Formula  Case  Theory  Remark  Peak cross-section of the O K-edge absorption (1st of 2 peaks) [Mb]  Peak cross-section of the O K-edge absorption (2nd of 2 peaks) [Mb]
low-density amorphous structure of InGaZnO4 at 5.24 grams per cubic centimetre  O atom (neighbours Ga at 1.86 Å (which has 4 O), Zn at 1.99 Å (5 O), Zn at 2.06 Å (5 O), In at 2.34 Å (6 O)), defect-free quenched configuration #5, spectral broadening 1 eV, measured ZnO peak used as the energy calibration standard  r2SCAN with half a core hole  not checked against measurements; a learned potential made the glass  1.17  1.11